Simulation summary

formula	space group	system	method	remark	result
low-density non-crystalline InGaZnO₄ (mass density 5.53 g/cm³)	-	In atom (neighbours O at 2.05, 2.05, 2.09, 2.13 and 2.46 Å; nearest metal In at 3.28 Å; 4.41 Å from the defect) at interstitial H (charge 0; as H on metal; nearest metals Zn at 1.8 Å, In at 2.2 Å, In at 3.0 Å, Zn at 3.1 Å and Zn at 3.3 Å)	r2SCAN	a learned potential made the glass; the structure isn't a minimum in HSE06; this form is never the stable one in HSE06	s-orbital spin population in the atom's PAW sphere -0.003 electrons; p contribution to the atom's net spin in its projector augmented-wave (PAW) sphere -0.001 electrons; net spin of d character in the atom's projector augmented-wave sphere 0.004 electrons
MeCN adsorbed on hydroxylated α-Al2O3(0001), with 15.3 bridging OH per nm²	-	coverage 0.73 × 10¹⁴ cm⁻², molecular state	ωB97M-V//r2SCAN+rVV10	not checked against measurements	adsorption energy (negative if bound) -0.52 eV
TiN	Fm-3m	free-standing 2.33 nm thick (100) film, 11 atomic layers, 300 K, current along [011]	r2SCAN	not checked against measurements	ballistic conductance per unit width at E − E_F = -0.2 eV 34.0 G₀/nm; ballistic conductance per unit width at E − E_F = -0.1 eV 35.3 G₀/nm; ballistic conductance per unit width at E − E_F = +0.1 eV 36.9 G₀/nm; ballistic conductance per unit width at E − E_F = +0.2 eV 38.3 G₀/nm
TiN(001)–monoclinic HfO₂(010)–TiN(001) sandwich structure	-	O atom (bonded to 1 Ti at 2.02 Å and 2 Hf at 2.02 to 2.09 Å; 2.7 Å from the defect's centre; 2.0 Å into the monoclinic HfO2(010) from the electrode's outer plane) at C on O's site (2.2 Å into the monoclinic HfO2(010) from the electrode's outer plane) in a stack	r2SCAN ΔSCF	atoms' shifts narrowly missed their lab check; one small model of the interface; the stack has a lower, rebuilt form; includes a wider rearrangement of the stack	XPS binding-energy shift of O 1s from the same atom's defect-free value -1.18 eV
wurtzite GaN with Y on 16.7% of the cation sites	-	(0001) film at +3% biaxial strain, one quasi-random Ga40Y8N48 cell	LDA	not checked against measurements	ε_11^S (static, ⊥ c) 11.78; static dielectric constant parallel to c at constant strain, ε_∥^S 14.14
gas-phase dissociation AuMe(NH3) → Au(NH3) + CH3	-	-	r2SCAN-D4//ωB97X-D3(BJ)	not checked against measurements	BDE at 0 K 3.25 eV
amorphous Si₃N₄ film surface with NH₂ and NH site densities of 4.3 and 4.3 nm⁻², respectively	-	MoO2Br2 adsorbed, 1.16 nm² supercell	transition-state theory on optB88-vdW//r2SCAN+rVV10	not checked against measurements; one patch of a glass that a learned potential made; the slab has a lower form	k_B T² d ln k_des/dT for molecular desorption at 250 °C 1.40 eV; base-10 logarithm of the rate constant for desorption of the intact molecule in s⁻¹ at 150 °C 1.4; base-10 logarithm of the rate constant for desorption of the intact molecule in s⁻¹ at 250 °C 4.6; base-10 logarithm of the rate constant for desorption of the intact molecule in s⁻¹ at 350 °C 6.7; base-10 logarithm of the rate constant for desorption of the intact molecule in s⁻¹ at 450 °C 8.2
cubic boron arsenide	-	Sn-for-As substitution, q = -1, defect density 1×10²⁰ cm⁻³, without phonon-carrier scattering	HSE06 (partly with r2SCAN force constants) + T-matrix and Boltzmann transport	the same calculation in r2SCAN missed its lab check on dopants that give free carriers	mode-averaged phonon-defect scattering rate at 1.5 THz with only the interatomic force constants (IFCs) perturbed 0.018 ns⁻¹; mode-averaged phonon-defect scattering rate at 2 THz with only the interatomic force constants (IFCs) perturbed 0.059 ns⁻¹; mode-averaged phonon-defect scattering rate at 3 THz with only the interatomic force constants (IFCs) perturbed 0.46 ns⁻¹; mode-averaged phonon-defect scattering rate at 4 THz with only the interatomic force constants (IFCs) perturbed 5.0 ns⁻¹; mode-averaged phonon-defect scattering rate at 6 THz with only the interatomic force constants (IFCs) perturbed 20 ns⁻¹; mode-averaged phonon-defect scattering rate at 8 THz with only the interatomic force constants (IFCs) perturbed 8.4 ns⁻¹